First-principles data

Calculations on C3 Hf2 N5 Zr6 (C2) with PBE+rVV10L (remark: doubtful: it includes the strain energy of another functional's geometry) yield an energy of mixing from HfZr3N4 and HfZr3C4 in the I4/mmm structure of -52.15 meV/atom.